DFT results

Ca₅P₃ (130) surface (No. 63) / r2SCAN+rVV10 / surface energy: 0.63 J/m²